KNiSn3 (space group I4mm) was studied in r²SCAN+rVV10, where its average volume per atom equals 24.5 Å^3/atom.
marcasite-type ruthenium diantimonide(010) was studied in r²SCAN+rVV10, where its surface formation energy equals 1.44 J/m2.
the S point defect in the Al₄₁Ga₂In₅N₄₈ host was studied in r²SCAN (Freysoldt), where its depth of the (+1/−1) charge-state transition level equals -0.260 eV and its optical ionization energy E_opt equals 0.681 eV.
Within r2SCAN, PrNiP₂ (space group I-4m2) (remark: 4f levels left out) is found to have a calculated energy gap of 0.00 eV.